First-principles data

At the DFT (PBE) level, Sc2ZnPb in #123 shows an electronic DOS in a window of about ±0.2 eV centered on the Fermi energy of 0.635 states/eV per atom and an avg. Fermi velocity v_F of 3.121 10⁵ m/s.

At the DFT (PBEsol) level, the (110) surface of LaSb2 in Cmce (4.5 Å film) (remark: doubtful) shows an electronic DOS in a window of about ±0.2 eV centered on the Fermi energy of 0.268 states/eV per atom.